Ru(10-10) without adsorbates, recoil ejection of Ru from the surface, kick along the outward normal to the Ru atom, which has 10 Ru-Ru bonds to the surface and lies 0.68 Å below the highest atom, 0.92 nm² cell at 0 K, one trajectory after a recoil of 8.884 eV | r2SCAN molecular dynamics | F_restoring on Ru at t = 14.19 fs: 2.31 eV/Å | F_restoring on Ru at t = 26.07 fs: 0.74 eV/Å | F_restoring on Ru at t = 40.78 fs: 0.85 eV/Å | F_restoring on Ru at t = 53.41 fs: 2.21 eV/Å | F_restoring on Ru at t = 69.92 fs: 3.07 eV/Å | F_restoring on Ru at t = 89.43 fs: 2.84 eV/Å